Calculated properties

Compound; Case; Functional; Remark; Al 2p3/2 binding energy (referenced to the vacuum level of the adsorbate-free surface, calibrated to one measured line) [eV]
bare α-Al2O3 (0001) substrate; "surface Al atom (bonded to 3 O, and to C and Al of the adsorbate; 0.4 Å above the adsorbate-free surface's top heavy atom) beside intact adsorbed AlEt3, adsorbate coverage of 0.73 per nm²"; HSE06 ΔSCF on r2SCAN+rVV10 geometries; "its lab check passed, but had no case like this; its calibration, in a metal, may not carry over; at best metastable, as a reacted form is lower"; 78.01